First-principles data

TaRh₂Ni(100) surface in #139, 7.7 Å film by r²SCAN → ⟨dNN⟩ 2.582 Å, slab thickness d between the centres of the outermost atoms 5.856 Å, minimum interatomic distance 2.538 Å
MgHg₃Te₄(112̄0) surface in #160, 6.9 Å film by r²SCAN → ⟨dNN⟩ 2.779 Å, slab thickness d between the centres of the outermost atoms 5.080 Å, minimum interatomic distance 2.739 Å
Mg₃Ge₂(100) surface in #96, 8.0 Å film by r²SCAN → ⟨dNN⟩ 2.695 Å, slab thickness d between the centres of the outermost atoms 7.700 Å, minimum interatomic distance 2.594 Å
MgZn₄Se₄Te(010) surface in #8, 6.1 Å film by HSE06 → ⟨dNN⟩ 2.447 Å, slab thickness d between the centres of the outermost atoms 4.662 Å, minimum interatomic distance 2.385 Å